Compound & System & Theory & Remark & Result \\
\hline
In_4 cluster on the clean Ta-terminated θ-TaN(0001) surface & most stable isomer not lying flat on the surface & DFT-PBEsol & - & closest In···In contact within the cluster 3.00 Å; shortest bond length to surface Ta 2.95 Å; net Bader charge of the cluster -0.18 e; Hirshfeld-partitioned net spin moment on the supported cluster 0.0 μB; E_adh, frozen free-cluster reference (positive = bound) 8.28 eV \\
indium cluster containing 3 atoms, supported on aluminum(111) & most stable horizontal arrangement & r²SCAN+rVV10 & - & closest In···In contact within the cluster 3.14 Å; shortest bond length to surface Al 2.84 Å; Hirshfeld-partitioned net spin moment on the supported cluster 0.0 μB; E_adh, frozen free-cluster reference (positive = bound) 4.73 eV \\
4-atom indium nucleus on the surface of monolayer WSe2 & most stable isomer not lying flat on the surface & r²SCAN+rVV10 & - & closest In···In contact within the cluster 2.73 Å; shortest bond length to surface Se 2.98 Å; net Bader charge of the cluster 0.50 e; Hirshfeld-partitioned net spin moment on the supported cluster 0.0 μB; E_adh, frozen free-cluster reference (positive = bound) 1.39 eV \\
a 6-atom In cluster on bare tetragonal W2N(001), of the β-Mo2N type & lowest flat-lying form & DFT-PBEsol & the surface is metastable, as it has a lower form & closest In···In contact within the cluster 3.06 Å; shortest bond length to surface N 2.41 Å; net Bader charge of the cluster 0.19 e; Hirshfeld-partitioned net spin moment on the supported cluster 0.0 μB; E_adh, frozen free-cluster reference (positive = bound) 12.13 eV \\
indium cluster containing 4 atoms, supported on tantalum(110) & most stable horizontal arrangement & r²SCAN+rVV10 & - & closest In···In contact within the cluster 3.00 Å; shortest bond length to surface Ta 2.89 Å; net Bader charge of the cluster -0.75 e; Hirshfeld-partitioned net spin moment on the supported cluster 0.0 μB; E_adh, frozen free-cluster reference (positive = bound) 8.58 eV \\